monoclinic Au1 Co1 Ni2 Si4 (space group Pm, #6), -2% biaxial strain in the (001) plane by DFT (PBEsol) (remark: doubtful) → energy relative to the unstrained cell 9.226 meV/atom
orthorhombic ordered MoS1.5Se0.5 (space group Imm2, #44), +3% biaxial strain in the (001) plane, other dimensions held by PBE+D3(BJ) → energy relative to the unstrained cell 12.84 meV/atom, mean in-plane stress, positive in tension 3.740 GPa
Ba3BPO3 (space group P63/mmc), +1% biaxial strain in the (0001) plane by PET-MAD-S 1.6+D3(BJ) (machine-learned potential) → energy relative to the unstrained cell 1.559 meV/atom, mean in-plane stress, positive in tension 1.129 GPa
monoclinic Ag1 F4 Li1 (space group P2_1/c, #14), +1.5% uniaxial strain along [100] by r2SCAN meta-GGA → energy relative to the unstrained cell 0.545 meV/atom, uniaxial stress, positive in tension 0.827 GPa
monoclinic Co2 Fe5 Ni3 (space group P2/m, #10), -2% uniaxial strain along [010] by PET-OMat-S (machine-learned potential) → energy relative to the unstrained cell 2.164 meV/atom, uniaxial stress, positive in tension -3.466 GPa
β-TaNO (space group P2_1/c, #14), -2.4% uniaxial strain along [001] by r2SCAN meta-GGA → energy relative to the unstrained cell 8.463 meV/atom, uniaxial stress, positive in tension -10.13 GPa
monoclinic Ge4 Hf1 O16 Si2 Zr1 (space group C2/m, #12), -1.5% biaxial strain in the (001) plane by PET-MAD-S 1.6 (machine-learned potential) → energy relative to the unstrained cell 5.348 meV/atom, mean in-plane stress, positive in tension -5.904 GPa
monoclinic Cr1 Cu1 O2 (space group C2/m, #12), +1% biaxial strain in the (001) plane, other dimensions held by CHGNet 0.3.0 (machine-learned potential) (remark: doubtful) → energy relative to the unstrained cell 1.279 meV/atom, mean in-plane stress, positive in tension 1.616 GPa